Computed values

1. CuAg2VTe4 (P-42m): r2SCAN compression modulus 24 GPa
2. Sn$_{3}$Pb$_{3}$S$_{2}$Se$_{4}$ (C2): SOGGA (remark: doubtful: the cell and its end members may not have kept one structure) E$_{mix}$ (ref. Pb$_{3}$SSe$_{2}$ and Sn$_{3}$SSe$_{2}$, both Immm) 1.357 meV/atom
3. TaRuCo (P6$_{3}$/mmc): PET-OMat-S (machine-learned potential) volume 13.9 Å3/atom
4. Nb5Sn (Cmmm): PBEsol longitudinal sound speed in the polycrystalline material 5.248 km/s, polycrystalline transverse sound velocity 2.451 km/s, elastic Debye temperature θ$_{D}$ 313.4 K